Computed values

Formula; Space group; Case; Functional; Remark; Result
hydroxylated monoclinic HfO2(-111) surface (2.3 terminal OH/nm², 2.3 bridging OH/nm²); -; "N atom (bonded to H and 2 C, and to Hf of the surface; donating an H bond to O) of intact adsorbed HNEt2, θ = 0.76 nm⁻²"; HSE06 ΔSCF on r²SCAN+rVV10 geometries; not checked against measurements; core-level N 1s binding-energy shift (relative to N bonded to H and 2 C in gaseous HNEt2) -0.09 eV
β-silicon nitride; P63/m, #176; Hf substitutional on Si adjacent to a N-site vacancy, charge +3, on the N site with 3 Si at 1.73 Å, atom: N with 2 Si at 1.72 to 1.73 Å and 1 Hf at 1.98 Å, 2.0 Å from the defect; r²SCAN ΔSCF; such values missed their lab check; "ΔEB(N 1s) relative to the same site in the perfect lattice 0.79 eV; N 1s core-level binding energy shift relative to the average over N sites in the perfect crystal 0.89 eV; initial-state component of the nitrogen 1s XPS chemical shift, referenced to the same crystallographic site in the defect-free host 1.12 eV; final-state term of the N 1s CLS (referenced to the equivalent site in the defect-free bulk) -0.33 eV"
alpha-alumina; -; N substitutional on O adjacent to a Si substitutional on Al, charge -2, atom: N with 1 Si at 1.69 Å and 3 Al at 1.88 to 1.96 Å, part of the defect; PBEsol ΔSCF on r²SCAN geometries; such values missed their lab check; N 1s core-level binding energy shift relative to substitutional N on the O site in charge state -1 0.58 eV
clean Ni(111); -; "N atom (in H3N2; bonded to H and N, and to 2 Ni of the surface) of the adsorbed product of the step N2H4 → NHNH2* + H* (N2H4 dissociates at a bond to H), θ = 1.20 nm⁻²"; r²SCAN ΔSCF on r²SCAN+rVV10 geometries; "not checked against measurements; the product may have lower forms"; "vacuum-referenced N 1s binding-energy shift (work function of the adsorbate-free surface added) vs. gas-phase N2H4 (N bonded to 2 H and N) -2.10 eV; nitrogen 1s binding energy shift excluding final-state relaxation (measured from N with 2 H and one N as bonded neighbours in N2H4 vapour, aligned to the vacuum level by adding the adsorbate-free work function) 2.04 eV; screening contribution to the N 1s binding energy shift with respect to N bound to 2 H and N in gaseous N2H4 (adsorbate-free surface work function added) -4.14 eV"
RuAl(110) (clean surface); -; "N atom (in C11H22HfN3; bonded to 2 C and Hf; one of 2 alike) of reacted HfCp(NMe2)3 (split into C11H22HfN3 (on Al and Ru) and H (on Ru)), θ = 1.00 nm⁻²"; PBEsol ΔSCF on r²SCAN+rVV10 geometries; "not checked against measurements; other products may be lower; the hole is probably overscreened in this small cell"; core-level N 1s binding-energy shift (relative to N bonded to 2 C and Hf in gaseous HfCp(NMe2)3, a mean over 3 such atoms, after adding the adsorbate-free surface's work function) -0.28 eV
ZrO2(001) (monoclinic, hydroxylated, bridging OH at 7.5 nm⁻²); -; "N atom (in C7H12HfNO; bonded to 2 C and Hf; accepting an H bond from O) of the adsorbed product of the step O-Hf(C5H5)(NMe2)2* + H2O → O-Hf(C5H5)(NMe2)(OH)* + HNMe2 (earlier: HfCp(NMe2)3 binds at O-H and loses NMe2 as HNMe2), θ = 0.93 nm⁻²"; HSE06 ΔSCF on r²SCAN+rVV10 geometries; "not checked against measurements; the product may have lower forms"; nitrogen 1s core-electron binding-energy shift relative to N bonded to 2 C and Hf in gaseous HfCp(NMe2)3, averaged over 3 such atoms -0.48 eV
rhombohedral lanthanum aluminate; R-3c, #167; F substitutional on O adjacent to a N substitutional on O, charge 0, atom: N with 2 Al at 1.88 to 1.91 Å and 4 La at 2.52 to 2.76 Å, part of the defect; HSE06 ΔSCF on r²SCAN geometries; such values missed their lab check; N 1s core-level binding energy shift relative to substitutional N on the O site in charge state -1 0.23 eV
h-boron nitride; -; Mg substitutional on B adjacent to a Mg substitutional on B, at the measured lattice, charge -2, atom: N with 2 B at 1.41 to 1.54 Å and 2 Mg at 1.95 to 2.00 Å, part of the defect; r²SCAN ΔSCF; such values missed their lab check; "N 1s core-electron binding energy shift (ΔCEBE) relative to the pristine lattice -3.87 eV; N 1s initial-state CLS vs. defect-free bulk -3.65 eV; ΔEB(N 1s) due to final-state effects (vs. the pristine host) -0.22 eV"
HfSiO4; I41/amd; N on O's site next to Ti on Hf's site, charge -1, atom: N with 1 Si at 1.68 Å, 1 Ti at 1.83 Å and 1 Hf at 2.25 Å, part of the defect; HSE06 ΔSCF on r²SCAN geometries; such values missed their lab check; N 1s core-level binding energy shift relative to substitutional N on the O site in charge state -1 0.78 eV
hydroxyl-terminated hexagonal La2O3(0001) with a surface OH density of 10.0 nm⁻²; -; "N atom (in C6H18N3Ti; bonded to 2 C and Ti; accepting an H bond from O; one of 3 alike) of the adsorbed product of the step O-H* + Ti(NMe2)4 → O-Ti(NMe2)3* + HNMe2, θ = 0.83 nm⁻²"; HSE06 ΔSCF on r²SCAN+rVV10 geometries; "not checked against measurements; one of several forms of this termination; the surface is metastable, as it has a lower form; the product may have lower forms; a little less sure, as it converged slowly"; ΔEB(N 1s) relative to N bound to 2 C and Ti in TDMAT vapor -1.58 eV
clean amorphous InGaZnO4; -; N atom (bonded to 2 C and Hf) of intact adsorbed HfCp(NMe2)3, θ = 0.86 nm⁻²; HSE06 ΔSCF on r²SCAN+rVV10 geometries; "not checked against measurements; one small patch, and a learned potential made the glass"; nitrogen 1s core-electron binding-energy shift relative to N bonded to 2 C and Hf in gaseous HfCp(NMe2)3, averaged over 3 such atoms 0.43 eV
TiN(100) (clean surface); -; "N atom (in NH2; bonded to 2 H, and to Ti of the surface) of the adsorbed product of the step NH3 → NH2* + H* (NH3 dissociates at a bond to H), θ = 0.86 nm⁻²"; RPBE ΔSCF on r²SCAN+rVV10 geometries; "not checked against measurements; the program warned about the relaxation's electronic state; the product may have lower forms"; XPS chemical shift of N 1s vs. N bonded to 3 H in NH3(g) (adsorbate-free surface work function added) -5.56 eV
surface-hydroxylated anatase TiO2(001) (4.7 OH_t/nm²); -; N atom (bonded to N and C) of intact adsorbed benzotriazole, θ = 0.78 nm⁻²; HSE06 ΔSCF on r²SCAN+rVV10 geometries; "not checked against measurements; the real surface's full reconstruction is left out"; core-level N 1s binding-energy shift (relative to N bonded to N and C in gaseous benzotriazole) 0.14 eV
Si(111)-2×2 with adatoms plus rest atoms, clean; -; N atom (bonded to 2 C, and to Si of the surface) of intact adsorbed pyridine, θ = 0.65 nm⁻²; HSE06 ΔSCF on r²SCAN+rVV10 geometries; "not checked against measurements; the real surface's full reconstruction is left out"; nitrogen 1s core-level binding energy shift relative to N with 2 C neighbours in gaseous pyridine -1.17 eV
hydroxyl-covered wurtzite-type ZnO(0001) bearing 5.6 bridge-bonded OH groups per square nanometer; -; "N atom (bonded to 2 C and Hf; one of 2 alike) of intact adsorbed Hf(NMe2)4, θ = 0.92 nm⁻²"; HSE06 ΔSCF on r²SCAN+rVV10 geometries; "not checked against measurements; the slab has an unscreened polarization field; a bond of the surface opens"; N 1s CLS vs. the N site with one Hf and 2 C as bonded neighbours in gas-phase TDMAHf -2.73 eV
Al2SiO5 on (0001)-oriented GaN; -; "N atom (bonded to 1 Si at 1.70 Å and 3 Ga at 2.02 to 2.08 Å; bonded to the added Si; 1.5 Å into the GaN from the interface at the Ga face (0001) of GaN) at a Ga dangling bond (backed by three N) with Si in place of the Ga (charge +2; 1.4 Å into the GaN from the interface at the Ga face (0001) of GaN) in a stack"; HSE06 ΔSCF; "atoms' shifts narrowly missed their lab check; one small model of the interface"; N 1s CLS vs. the same atom with the defect absent 1.83 eV
wurtzite aluminum nitride; P63mc, #186; Sc substitutional on Al adjacent to an interstitial H atom, charge -1, atom: N with 3 Al at 1.83 to 1.88 Å and 1 Sc at 2.07 Å, 2.1 Å from the defect; PBEsol ΔSCF on r²SCAN geometries; such values missed their lab check; N 1s core-electron binding energy shift (ΔCEBE) relative to the pristine lattice -1.15 eV
Si4O5N2/Si(001); -; "N atom (bonded to 3 Si at 1.74 to 1.82 Å; 3.5 Å from the defect's centre; 1.9 Å into the amorphous Si4O5N2 from the interface) at a Si dangling bond (backed by three Si, a centre of the Pb family) with P in place of the Si (charge 0; 0.9 Å into the Si from the interface) in a stack"; HSE06 ΔSCF; "atoms' shifts narrowly missed their lab check; one small model of the interface"; N 1s CLS vs. the same atom with the defect absent 0.10 eV
α-cristobalite SiO2(101) with 4.9 single silanols per nm²; -; "N atom (in C12H31GaN3; bonded to H, 2 C and Ga; donating an H bond to O) of reacted Ga(NEt2)3 (turned into C12H31GaN3 (with H from the slab, on O)), coverage 0.61 per nm²"; PBEsol ΔSCF on r²SCAN+rVV10 geometries; "not checked against measurements; other products may be lower"; core-level N 1s binding-energy shift (relative to N bonded to 2 C and Ga in gaseous Ga(NEt2)3) 2.57 eV
nitrided SiO2 layer on the basal faces of 4H-SiC; -; "N atom (bonded to 4 Si at 1.80 to 1.92 Å; 4.2 Å from the defect's centre; 1.0 Å into the amorphous SiO2 from the interface at the Si face (0001) of 4H-SiC) at an O vacancy (charge +2; 3.9 Å into the amorphous SiO2 from the interface at the Si face (0001) of 4H-SiC) in a stack"; r²SCAN ΔSCF on HSE06 geometries; "atoms' shifts narrowly missed their lab check; one small model of the interface; not converged with the cell's size"; N 1s CLS vs. the same atom with the defect absent 2.34 eV
bare Pt(111); -; "N atom (bonded to 2 C and Hf, and to Pt of the surface; one of 2 alike) of intact adsorbed Hf(NMe2)4, coverage 0.94 per nm²"; r²SCAN ΔSCF on r²SCAN+rVV10 geometries; not checked against measurements; "N 1s core-level shift relative to N bonded to 2 C and Hf in gas-phase Hf(NMe2)4 (adsorbate-free surface's work function added) 0.76 eV; initial-state contribution to ΔEB(N 1s), referred to the vacuum level by adding the adsorbate-free slab's work function, relative to the N site with one Hf and 2 C neighbors in Hf[N(CH3)2]4(g) 3.46 eV; final-state (screening) part of the N 1s shift (relative to N bonded to 2 C and Hf in gaseous Hf(NMe2)4, after adding the adsorbate-free surface's work function) -2.70 eV"
clean Mo(110); -; "N atom (bonded to H, C and Si, and to Mo of the surface; one of 2 alike) of intact adsorbed SiH2(NHtBu)2, θ = 0.65 nm⁻²"; r²SCAN ΔSCF on r²SCAN+rVV10 geometries; "not checked against measurements; at best metastable, as a reacted form is lower"; "core-level N 1s binding-energy shift (relative to N bonded to H, C and Si in gaseous SiH2(NHtBu)2, after adding the adsorbate-free surface's work function) -0.15 eV; initial-state part of the N 1s shift (relative to N bonded to H, C and Si in gaseous SiH2(NHtBu)2, after adding the adsorbate-free surface's work function) 2.44 eV; final-state (screening) part of the N 1s shift (relative to N bonded to H, C and Si in gaseous SiH2(NHtBu)2, after adding the adsorbate-free surface's work function) -2.59 eV"
hexagonal gallium nitride; -; interstitial W atom, charge 0, atom: N with 4 Ga at 1.95 to 1.96 Å, 4.2 Å from the defect; r²SCAN ΔSCF; "such values missed their lab check; metastable, as the same atoms form a lower defect"; "N 1s core-electron binding energy shift (ΔCEBE) relative to the pristine lattice 0.15 eV; N 1s initial-state CLS vs. defect-free bulk 0.21 eV; ΔEB(N 1s) due to final-state effects (vs. the pristine host) -0.06 eV"
uncovered (111) face of CoSi2 with a terminal silicon–cobalt–silicon trilayer; -; N atom (bonded to H and 2 C, and to Si of the surface) of intact adsorbed HNEtMe, θ = 0.91 nm⁻²; PBEsol ΔSCF on r²SCAN+rVV10 geometries; not checked against measurements; core-level N 1s binding-energy shift (relative to N bonded to H and 2 C in gaseous HNEtMe, after adding the adsorbate-free surface's work function) 1.14 eV
clean Ta(110); -; "N atom (in C4H12NSi; bonded to 2 C and Si, and to Ta of the surface) of reacted SiMe2(NMe2)2 (split into C4H12NSi (on Ta), C2H5N (on Ta) and H (on Ta)), θ = 0.81 nm⁻²"; RPBE ΔSCF on r²SCAN+rVV10 geometries; "not checked against measurements; other products may be lower"; vacuum-referenced N 1s binding-energy shift (work function of the adsorbate-free surface added) vs. gas-phase SiMe2(NMe2)2 (N bonded to 2 C and Si) 0.15 eV
clean Cu(111); -; "N atom (bonded to 2 C and Zr; N-C 1.45 Å, N-Zr 2.06 Å) of intact adsorbed Zr(NEtMe)4, θ = 0.67 nm⁻²"; PBEsol ΔSCF on r²SCAN+rVV10 geometries; not checked against measurements; core-level N 1s binding-energy shift (relative to N bonded to 2 C and Zr in gaseous Zr(NEtMe)4, after adding the adsorbate-free surface's work function) 0.07 eV
SiO2 on polar-face Al0.25Ga0.75N; -; "N atom (bonded to 1 H at 1.01 Å, 1 Al at 1.91 Å and 2 Ga at 1.97 Å; bonded to the added H; 6.1 Å into the Al0.25Ga0.75N from the interface at the N face (000-1) of Al0.25Ga0.75N) at interstitial H (charge +1; 5.1 Å into the Al0.25Ga0.75N from the interface at the N face (000-1) of Al0.25Ga0.75N) in a stack"; r²SCAN ΔSCF on HSE06 geometries; "atoms' shifts narrowly missed their lab check; one small model of the interface"; N 1s BE shift (reference: mean line position inside defect-free Al0.25Ga0.75N) 1.25 eV
orthorhombic Hf0.5Zr0.5O2 between TiN(111) electrodes; -; "N atom (bonded to 3 Ti at 2.13 to 2.16 Å and 2 Zr at 2.17 to 2.28 Å; 2.9 Å from the defect's centre; 1.3 Å outside the electrode's outer plane that the polarization points towards) at F on O's site (1.1 Å outside the electrode's outer plane that the polarization points towards) in a stack"; PBEsol ΔSCF on r²SCAN geometries; "atoms' shifts narrowly missed their lab check; one small model of the interface; includes a wider rearrangement of the stack; atoms move off their sites; the stack's own moments are left out"; "N 1s CLS vs. the same atom with the defect absent -0.56 eV; initial-state contribution to the N 1s core-level shift relative to the same atom without the defect -0.48 eV; contribution of final-state screening to the nitrogen 1s XPS shift compared with the same atom without the defect -0.08 eV"
clean Ru(0001); -; "N atom (in C2H6N; bonded to 2 C, and to 2 Ru of the surface) of the adsorbed product of the step SiMe3(NMe2) → SiMe3* + NMe2*, θ = 0.99 nm⁻²"; PBEsol ΔSCF on r²SCAN+rVV10 geometries; "not checked against measurements; the product may have lower forms"; core-level N 1s binding-energy shift (relative to N bonded to 2 C and Si in gaseous SiMe3(NMe2), after adding the adsorbate-free surface's work function) -0.03 eV
clean Ir(111); -; "N atom (in C2H6N; bonded to 2 C, and to Ir of the surface) of reacted ZrCp(NMe2)3 (split into C9H17N2Zr (on Ir) and C2H6N (on Ir)), θ = 0.98 nm⁻²"; PBEsol ΔSCF on r²SCAN+rVV10 geometries; "not checked against measurements; other products may be lower"; core-level N 1s binding-energy shift (relative to N bonded to 2 C and Zr in gaseous ZrCp(NMe2)3, a mean over 3 such atoms, after adding the adsorbate-free surface's work function) 0.44 eV
(100)-oriented Si0.5Ge0.5 with a bare surface (tilted dimers, p(2×2) superstructure); -; N atom (bonded to 2 H and N) of intact adsorbed N2H4, θ = 0.82 nm⁻²; PBEsol ΔSCF on r²SCAN+rVV10 geometries; "not checked against measurements; one random arrangement of the alloy; less sure, as electrons probably drifted into a level that the hole pulls down"; N 1s core-level shift with respect to N bound to 2 H and another N in gaseous N2H4 -0.71 eV
SiO2 on Si3N4; -; "N atom (bonded to 3 Si at 1.71 to 1.78 Å; 3.2 Å from the defect's centre; 0.8 Å into the amorphous SiO2 from the interface) at an N vacancy with added Cl (charge 0; 1.9 Å into the amorphous SiO2 from the interface) in a stack"; HSE06 ΔSCF; "atoms' shifts narrowly missed their lab check; one small model of the interface; atoms move off their sites"; N 1s CLS vs. the same atom with the defect absent 1.10 eV